Computed values

| crystal | system | theory | remark | minimum Co-Si distance from the solute [Å] | minimum Co-Ru distance from the solute [Å] | Q_Bader(Co solute) [e] | Hirshfeld-partitioned magnetic moment of solute Co [μB] | Voronoi volume V_V of solute Co [Å³] |
|---|---|---|---|---|---|---|---|---|
| cobalt segregated at the Ru(0001)∥Si-terminated 3C-SiC(111) coincidence interface | most stable solute position, Γ = 1/0.76 atoms/nm², 4:3 interface supercell, twisted by 30°, SiC lattice strained 1.4% and 1.4% | r2SCAN | an idealized interface, with no sites tried inside the SiC | 2.42 | 2.55 | 0.10 | 1.64 | 14.0 |